First-principles data

gas-phase ligand exchange Ru(CH3)Cp(CO)2 + SiH2Cl2 → RuCpCl(CO)2 + SiH2ClCH3
functional: ωB97M-V//ωB97X-D3(BJ)
κ_Eckart (highest TS, 100 °C): 1
κ_Eckart (highest TS, 200 °C): 1
κ_Eckart (highest TS, 300 °C): 1
κ_Eckart (highest TS, 400 °C): 1

orthorhombic NiSi (nickel monosilicide) [Pnma], substrate-free layer, 0.84 nm thick, parallel to the (001) plane, 12 atomic layers, Si termination top and bottom, bulk-truncated d12(Si–Ni) = 0.59 Å, ordered Cl adatoms (5.9 nm⁻²) on the top face only, 300 K, I ∥ [010]
functional: DFT (r2SCAN)
remark: not checked against measurements
ballistic Landauer conductance per width: 5.38 G₀/nm
specific ballistic conductance Gb/A: 0.499 ×10¹⁵ S/m²
bulk-normalized ballistic conductance per area: 0.881
conductivity relative to bulk at the same constant relaxation time: 0.711

CH₄ on the 0.5 ML threefold-O (2×1) precovered Mo(110) surface, coverage 0.89 × 10¹⁴ cm⁻², molecular state
functional: vdW-DF2
remark: not checked against measurements
adsorption energy E_ads (negative = exothermic): -0.17 eV

nickel solute at the Σ3[11̄0](111) symmetrical tilt grain boundary in body-centered cubic tungsten, substitutional at the most compressed W site, one solute per 0.70 nm²
functional: DFT (r2SCAN)
remark: this method missed its lab check
energy of the segregated solute minus that of the solute on a substitutional site in bulk W: -1.79 eV